m-phase HfO₂(010) film between TiN(001) contacts with 7.5 added oxygen atoms per square nanometer, Ti atom (bonded to 5 N at 1.91 to 2.09 Å; 2.1 Å from the defect's centre; 0.4 Å into the electrode from the electrode's outer plane) at an O vacancy (1.6 Å into the monoclinic HfO2(010) from the electrode's outer plane) in a stack / PBEsol ΔSCF on r2SCAN geometries (remark: atoms' shifts narrowly missed their lab check; one small model of the interface; a lower structure may be missing) / core-level Ti 2p binding-energy shift (relative to the same atom without the defect) -0.40 eV / initial-state part of the Ti 2p shift (relative to the same atom without the defect) -0.15 eV / final-state (screening) part of the Ti 2p shift (relative to the same atom without the defect) -0.25 eV
m-phase ZrO₂(010) film between TiN(001) contacts with 5.5 added oxygen atoms per square nanometer, Ti atom (bonded to 2 O at 1.81 to 2.21 Å and 4 N at 2.06 to 2.22 Å; 2.2 Å from the defect's centre; in the electrode's outer plane) at an N vacancy (in the electrode's outer plane) in a stack / r2SCAN ΔSCF (remark: atoms' shifts narrowly missed their lab check; one small model of the interface; includes a wider rearrangement of the stack; atoms move off their sites) / core-level Ti 2p binding-energy shift (relative to the same atom without the defect) -0.53 eV
rutile titanium dioxide [P4₂/mnm, No. 136], oxygen vacancy, charge +2, atom: Ti with 5 O at 1.78 to 1.93 Å, 2.3 Å from the defect / HSE06 ΔSCF on r2SCAN geometries (remark: such values missed their lab check, which had only other elements) / core-level Ti 2p binding-energy shift (relative to the perfect crystal) -0.36 eV
beta-silicon nitride, defect pair of substitutional titanium on the silicon site and a nitrogen vacancy, charge +1, on the N site with 3 Si at 1.73 Å, atom: Ti with 4 N at 1.86 to 2.76 Å, part of the defect / PBEsol ΔSCF on r2SCAN geometries (remark: such values missed their lab check, which had only other elements; less sure, as charge may have moved towards the hole) / core-level Ti 2p binding-energy shift (relative to Ti on Si's site at charge 0) 0.74 eV